reaction MoCp(CO)2(NO)* + O* → Mo(CO)2(NO)* + cyclo[CH(O)CHCHCHCH]* on Mo(321) by optB88-vdW//rev-vdW-DF2 (remark: the same calculation in rev-vdW-DF2 missed its lab check; only an estimate, as no saddle converged) → reaction barrier referenced to the separately adsorbed reactants 6.18 eV
surface reaction WO(CH3)F3(ads) + H(ads) → WOF3(ads) + CH4(ads) on W(110) by RPBE//rev-vdW-DF2 → reaction barrier referenced to the separately adsorbed reactants 1.09 eV
Ta(CH3)3Cl2 + AlCl3 → Ta(CH3)3Cl + AlCl4 reaction with all species adsorbed on Al-terminated Al3Ta(110) by r2SCAN+rVV10//rev-vdW-DF2 (remark: the same calculation in rev-vdW-DF2 missed its lab check; an adsorbed state has a lower form, perhaps behind a barrier; the barrier may be too low, as DFT didn't follow the whole path) → reaction barrier referenced to the separately adsorbed reactants 0.59 eV
reaction Rh(CH2CHCH2)* + O* → Rh* + CH2CH(CH2)O* on Rh(211) by RPBE//rev-vdW-DF2 → reaction barrier referenced to the separately adsorbed reactants 2.02 eV
the reaction MoH2* + H* → MoH* + H2* on Si-terminated hexagonal MoSi2(10-11) by rev-vdW-DF2 (remark: this method missed its lab check; the surface itself rearranges; an adsorbed atom has sunk below the surface; the saddle is only one stage's, and another may be higher; DFT didn't follow the whole path) → reaction barrier referenced to the separately adsorbed reactants 0.81 eV
surface reaction CH2CHCCH(ads) + O(ads) → CHCHCCH(ads) + OH(ads) on Ru(10-15) by r2SCAN+rVV10//rev-vdW-DF2 (remark: the same calculation in rev-vdW-DF2 missed its lab check) → reaction barrier referenced to the separately adsorbed reactants 1.55 eV
reaction Ir(CH2CHCHCH2)(Cp)* + O* → Ir(CH2CHCHCH2)* + cyclo[CH(O)CHCHCHCH]* on Ir(111) by RPBE//rev-vdW-DF2 (remark: the path may rise further; only an estimate, as no saddle converged) → reaction barrier referenced to the separately adsorbed reactants 1.41 eV
reaction Ti(CH3)2Cp2* + H* → Ti(CH3)2(Cp)* + CpH* on Al-terminated Al3Ti(110) by r2SCAN+rVV10//rev-vdW-DF2 (remark: the same calculation in rev-vdW-DF2 missed its lab check; may include the slab's own magnetism; only an estimate, as no saddle converged) → reaction barrier referenced to the separately adsorbed reactants 1.90 eV
reaction Ti(N(CH3)2)2* + H* → Ti(N(CH3)2)* + HN(CH3)2* on Al-terminated γ-TiAl(110) by RPBE//rev-vdW-DF2 (remark: may include the slab's own magnetism; the saddle is only one stage's, and another may be higher; DFT didn't follow the whole path) → reaction barrier referenced to the separately adsorbed reactants 1.49 eV
reaction HfI* + H* → Hf* + HI* on Si-terminated HfSi(210) (axes b < c < a) by RPBE//rev-vdW-DF2 (remark: only an estimate, as no saddle converged) → reaction barrier referenced to the separately adsorbed reactants 2.76 eV
elementary step Al(CH3)2ClF* + RhF5* → Rh(CH3)F5* + Al(CH3)ClF* on Al/Rh-terminated RhAl(110) by r2SCAN+rVV10//rev-vdW-DF2 (remark: the same calculation in rev-vdW-DF2 missed its lab check; only an estimate, as no saddle converged; further bonds break past the saddle; the top lies below the separated reactants or products) → reaction barrier referenced to the separately adsorbed reactants 0.85 eV
surface reaction BH3(ads) + Cl(ads) → BH2(ads) + HCl(ads) on Cu(111) by optB88-vdW//rev-vdW-DF2 (remark: the same calculation in rev-vdW-DF2 missed its lab check) → reaction barrier referenced to the separately adsorbed reactants 1.65 eV